First-principles data

Formula; Case; Functional; Remark; A_iso(¹¹⁵In) [MHz]; Smallest-magnitude principal value of the ¹¹⁵In hyperfine tensor [MHz]; Principal hyperfine parameter A_ii of ¹¹⁵In (second largest in magnitude) [MHz]; ¹¹⁵In hyperfine coupling tensor principal component (largest in magnitude) [MHz]
low-density a-InGaZnO₄ model with ρ = 5.24 g·cm⁻³; "In atom (neighbours O at 2.09, 2.15, 2.17 and 2.19 Å; nearest metal Zn at 2.91 Å; 2.23 Å from the defect) at an O vacancy (charge +1; the missing O was bonded to 1 In, 1 Ga and 1 Zn; nearest metals Ga at 1.7 Å, In at 2.2 Å, Zn at 3.0 Å, Zn at 3.4 Å and Zn at 3.8 Å)"; HSE06 on r²SCAN geometries; "not checked against measurements; a learned potential made the glass; this method's Ga and In couplings were 30 to 70% too small in two measured radicals; the isotropic part lacks core polarization; this form is never the stable one in HSE06"; 568; 525; 527; 652